[DFT-PBEsol] NpSi₃ (space group P4/mmm), tantalum-for-neptunium substitution, 1 in 8: lattice constant a = 3.964 Å, lattice constant c = 3.902 Å, mean distance from the doped site to its 12 nearest neighbours = 2.760 Å, change in volume per atom = -1.299 %
[DFT (r2SCAN)] La₂TiZnBiAsO₂ (space group I2₁2₁2₁): energy of formation = -1.96 eV per atom
[DFT-PBEsol] Ir4Zn5 (space group I4/mmm): density of states within about 0.2 eV of the Fermi level = 0.610 states/eV per atom, shear modulus (Hill average) = 73.64 GPa, Young's modulus (Hill average) = 197.3 GPa, elastic constant C11 = 341.8 GPa, elastic constant C12 = 114.2 GPa, elastic constant C13 = 156.2 GPa
[DFT-PBEsol] Ir₅Rh₃ (space group Cmmm): density of states within about 0.4 eV of the Fermi level = 1.070 states/eV per atom